As measured, undoped Bi2Se3 (tetradymite, R-3m) has a band gap of 0.27 eV (298 K). r2SCAN+D4 gives C substituting for Se (3-fold site) in rhombohedral Bi2Se3 (space group R-3m) (16.7% C) a calculated widest gap near the Fermi level of 0.357 eV and a calculated gap between filled and empty levels of 0.074 eV.
hybrid DFT (HSE06) predicts that a neutral Al antisite on the Y site in orthorhombic AlGa2YN4 (space group #25) (32-atom simulation cell) has a mean outward shift of the defect site's first shell of neighbours of -0.251 Å and a largest shift of a host atom of 0.330 Å.